## monoclinic ordered Ti2Ru3BiSb0.5As0.5 in No. 8, under biaxial strain of -3% in the (001) plane, other dimensions fixed
GGA-PBEsol results
energy difference ΔE with respect to the unstrained lattice: 44.84 meV/atom
mean biaxial stress (tension positive): -15.09 GPa

## monoclinic NbWTe4 in No. 8
r²SCAN+rVV10 results
average distance from the Te site to its 3 nearest neighbors: 2.765 angstrom